rVV10 gives Nb₂Mo₃S₇Se₃ (space group Cm) a DOS within ~0.4 eV of E_F of 0.297 states/eV per atom.
DFT (PBEsol) gives Sc substituting for Pu in PuRuB4 (space group Cmmm) (1 in 4) (remark: not the ground state) a DOS within ~0.4 eV of E_F of 0.705 states/eV per atom, a DOS spin polarization near E_F of 63.17 %, a M_tot per cell of 13.37 μB and a maximum local spin moment of 4.077 μB.
r2SCAN+rVV10 predicts that a W-for-Mo substitution (W_{Mo}) (site 3 of 3) in Mo₃Rh₅ (space group Amm2) (sublattice concentration 1/12) has a DOS within ~0.4 eV of E_F of 0.744 states/eV per atom.
DFT (PBEsol) gives a neutral La vacancy (site 2 of 2) in La2YSc (space group Cm) (36-atom cell) a DOS within ~0.4 eV of E_F of 1.489 states/eV per atom.
v2-sregTM predicts that an Ag-for-Au substitution (Ag_{Au}) (site 3 of 3) in Ca₂Au₄Zn₃Ga (space group C222) (sublattice concentration 1/12) (remark: doubtful: the cells may differ in a second way, such as a distortion that only some of them made, so their differences needn't come from the stated change) has a DOS within ~0.4 eV of E_F of 0.417 states/eV per atom.
DFT (PBEsol) gives a neutral Mg-on-Ag antisite (Mg_{Ag}) in Mg₂Au₂Ag (space group P4/mbm) (30-atom supercell) a DOS within ~0.4 eV of E_F of 0.293 states/eV per atom.
DFT-LDA predicts that a Cd-for-Zn substitution (Cd_{Zn}) in Cu₉Zn₂Ge (space group P4/mmm) (sublattice concentration 1/8) has a DOS within ~0.4 eV of E_F of 0.286 states/eV per atom.
rMS-RPBEl predicts that a W-for-Ta substitution (W_{Ta}) in TaRu₃B (space group Pm3̄m) (sublattice concentration 1/8) has a DOS within ~0.4 eV of E_F of 0.304 states/eV per atom.